Fe3Ir2Ni5 (P3m1, #156) by PBEsol => net spin moment 0.92 μB per atom
TbCuAs2 (P4/nmm, #129), +0.75% biaxial strain in the (001) plane by PBEsol => net spin moment 1.51 μB per atom